DFT results

r²SCAN run on pyrochlore lanthanum stannate, La-site Y, sublattice concentration 1/8 finished: substitution energy = -0.2 eV
PET-OMat-S (machine-learned potential) run on CoNiCu in P4/nmm finished: lowest optical phonon at the zone centre (negative if imaginary) = 104.1 cm⁻¹
GGA-PBEsol run on ScV4Al8 in I4/mmm, Al-site Si (10-fold site), sublattice concentration 1/16 (remark: doubtful: it relaxed to a cell whose proportions differ from the given one's by over 8%) finished: density of states within about 0.4 eV of the Fermi level = 0.680 states/eV per atom
MS-B86bl run on Nb2Mo in I4/mmm, (0 0 1) surface, 14.6 Å thick finished: work function = 3.6 eV